First-principles data

formula, symmetry, method, result
Ti2P2O12S, Cc, r2SCAN shifted to the HSE06 gap, long-wavelength limit of the optical refractive index n_∞ 1.81; ε_∞ 3.27; index of refraction at 589 nm 1.86; birefringence in the long-wavelength limit 0.026; birefringence at 589 nm 0.031; Abbe number V_d 21
LiBH4, Pnma, r2SCAN shifted to the HSE06 gap, long-wavelength limit of the optical refractive index n_∞ 1.55; ε_∞ 2.40; index of refraction at 589 nm 1.56; birefringence in the long-wavelength limit 0.018; birefringence at 589 nm 0.019; Abbe number V_d 51
hexagonal Li2O2, P63/mmc, r2SCAN shifted to the HSE06 gap, long-wavelength limit of the optical refractive index n_∞ 1.66; ε_∞ 2.77; index of refraction at 589 nm 1.68; birefringence in the long-wavelength limit 0.371; birefringence at 589 nm 0.390; Abbe number V_d 44
strontium chlorite (Sr(ClO2)2), Ccce, r2SCAN+rVV10 shifted to the HSE06 gap, long-wavelength limit of the optical refractive index n_∞ 1.75; ε_∞ 3.06; index of refraction at 589 nm 1.77; birefringence in the long-wavelength limit 0.101; birefringence at 589 nm 0.108; Abbe number V_d 47
TbSmGeCl2, P3m1, r2SCAN+rVV10 shifted to the HSE06 gap, long-wavelength limit of the optical refractive index n_∞ 3.54; ε_∞ 12.5; index of refraction at 589 nm 1.99; birefringence in the long-wavelength limit 1.182; birefringence at 589 nm 1.468; direct absorption onset at α = 1 μm⁻¹ 0.83 eV
SbP2O6F, C2/c, r2SCAN shifted to the HSE06 gap, long-wavelength limit of the optical refractive index n_∞ 1.66; ε_∞ 2.74; index of refraction at 589 nm 1.68; birefringence in the long-wavelength limit 0.058; birefringence at 589 nm 0.065; Abbe number V_d 38
AuBa2F6, Cmce, r2SCAN shifted to the HSE06 gap, long-wavelength limit of the optical refractive index n_∞ 1.65; ε_∞ 2.71; index of refraction at 589 nm 1.67; birefringence in the long-wavelength limit 0.057; birefringence at 589 nm 0.065; Abbe number V_d 42
ordered Hg0.5Zn0.5Br2, I41/a, r2SCAN+rVV10 shifted to the HSE06 gap, long-wavelength limit of the optical refractive index n_∞ 2.01; ε_∞ 4.04; index of refraction at 589 nm 2.10; birefringence in the long-wavelength limit 0.001; birefringence at 589 nm 0.005; Abbe number V_d 14
Y2TeO6, P212121, r2SCAN shifted to the HSE06 gap, long-wavelength limit of the optical refractive index n_∞ 1.88; ε_∞ 3.55; index of refraction at 589 nm 1.91; birefringence in the long-wavelength limit 0.016; birefringence at 589 nm 0.017; Abbe number V_d 49
CsDyMo2O8, P2/c, r2SCAN shifted to the HSE06 gap, long-wavelength limit of the optical refractive index n_∞ 1.97; ε_∞ 3.86; index of refraction at 589 nm 2.01; birefringence in the long-wavelength limit 0.027; birefringence at 589 nm 0.026; Abbe number V_d 30
TlAlO2, R32, r2SCAN shifted to the HSE06 gap, long-wavelength limit of the optical refractive index n_∞ 2.20; ε_∞ 4.86; index of refraction at 589 nm 2.31; birefringence in the long-wavelength limit 0.076; birefringence at 589 nm 0.102; Abbe number V_d 15
Ba3TeO4Cl2, Amm2, r2SCAN shifted to the HSE06 gap, long-wavelength limit of the optical refractive index n_∞ 1.83; ε_∞ 3.35; index of refraction at 589 nm 1.86; birefringence in the long-wavelength limit 0.091; birefringence at 589 nm 0.098; Abbe number V_d 37
AgCa3O4, Cmmm, r2SCAN shifted to the HSE06 gap, long-wavelength limit of the optical refractive index n_∞ 2.42; ε_∞ 5.87; index of refraction at 589 nm 1.57; birefringence in the long-wavelength limit 0.245; birefringence at 589 nm 0.145; direct absorption onset at α = 1 μm⁻¹ 1.47 eV
Na2TlSnBr6, R3, r2SCAN+rVV10 shifted to the HSE06 gap, long-wavelength limit of the optical refractive index n_∞ 2.35; ε_∞ 5.51; index of refraction at 589 nm 1.84; birefringence in the long-wavelength limit 0.112; birefringence at 589 nm 0.022; direct absorption onset at α = 1 μm⁻¹ 0.77 eV
C9H8N2O2S, P21, r2SCAN+rVV10 shifted to the HSE06 gap, long-wavelength limit of the optical refractive index n_∞ 1.80; ε_∞ 3.25; index of refraction at 589 nm 1.85; birefringence in the long-wavelength limit 0.064; birefringence at 589 nm 0.061; Abbe number V_d 23
VNpTlO6, C2, r2SCAN shifted to the HSE06 gap, long-wavelength limit of the optical refractive index n_∞ 1.93; ε_∞ 3.71; index of refraction at 589 nm 1.97; birefringence in the long-wavelength limit 0.152; birefringence at 589 nm 0.152; Abbe number V_d 27
CsMgCoH6, P312, r2SCAN shifted to the HSE06 gap, long-wavelength limit of the optical refractive index n_∞ 1.77; ε_∞ 3.15; index of refraction at 589 nm 1.81; birefringence in the long-wavelength limit 0.006; birefringence at 589 nm 0.009; Abbe number V_d 29
gallium monoxide (GaO), Imm2, r2SCAN shifted to the HSE06 gap, long-wavelength limit of the optical refractive index n_∞ 1.97; ε_∞ 3.87; index of refraction at 589 nm 2.05; birefringence in the long-wavelength limit 0.186; birefringence at 589 nm 0.260; Abbe number V_d 14
UTeO6, P21/c, r2SCAN shifted to the HSE06 gap, long-wavelength limit of the optical refractive index n_∞ 2.09; ε_∞ 4.39; index of refraction at 589 nm 2.18; birefringence in the long-wavelength limit 0.004; birefringence at 589 nm 0.005; Abbe number V_d 17
LaTlNa2Br6, R3, r2SCAN shifted to the HSE06 gap+SOC, long-wavelength limit of the optical refractive index n_∞ 1.81; ε_∞ 3.26; index of refraction at 589 nm 1.85; birefringence in the long-wavelength limit 0.019; birefringence at 589 nm 0.021; Abbe number V_d 28
SrNa6I8, Fm-3m, r2SCAN shifted to the HSE06 gap+SOC, long-wavelength limit of the optical refractive index n_∞ 1.86; ε_∞ 3.46; index of refraction at 589 nm 1.91; Abbe number V_d 24; direct absorption onset at α = 1 μm⁻¹ 4.48 eV; computed E_onset − E_g 0.03 eV
barium orthothiophosphate (Ba3P2S8), P-3m1, r2SCAN+rVV10 shifted to the HSE06 gap, long-wavelength limit of the optical refractive index n_∞ 2.23; ε_∞ 4.98; index of refraction at 589 nm 2.32; birefringence in the long-wavelength limit 0.041; birefringence at 589 nm 0.042; Abbe number V_d 19
In3UBr2Cl6, C2/m, r2SCAN+U shifted to the HSE06 gap, long-wavelength limit of the optical refractive index n_∞ 2.12; ε_∞ 4.50; index of refraction at 589 nm 2.15; birefringence in the long-wavelength limit 0.247; birefringence at 589 nm 0.410; direct absorption onset at α = 1 μm⁻¹ 0.88 eV
BaPbCl4, P4/mmm, r2SCAN+rVV10 shifted to the HSE06 gap, long-wavelength limit of the optical refractive index n_∞ 1.89; ε_∞ 3.58; index of refraction at 589 nm 1.94; birefringence in the long-wavelength limit 0.005; birefringence at 589 nm 0.006; Abbe number V_d 28